We ran HSE06-D3(BJ)//r2SCAN+rVV10 on the etch step (*Si)3SiF + F(g) → (*Si)2SiF2 + *Si• (F• breaking the Si-Si back bond) on Si(111), with one F on each top Si atom (1.15 nm² cell) (remark: not checked against measurements; its electronic state is in doubt) and found that its ΔE from the separated reactants to the product is -3.24 eV.

When the reaction [C5H7O2]* + HfCp(NMe2)3 → NMe2* + [C5H7O2]Hf(C5H5)(NMe2)2* (HfCp(NMe2)3 = (cyclopentadienyl)tris(dimethylamido)hafnium) at a full inhibitor layer of acetylacetone (enol) (bound by Hacac → C5H7O2* + ½ H2; 2.7 per nm²) on bare Cu(111) (1.48 nm² cell) is calculated with r2SCAN+rVV10 (remark: not checked against measurements; a product has no bond to the surface, and might desorb), the reaction energy before product desorption, relative to the separated reactants is -1.46 eV.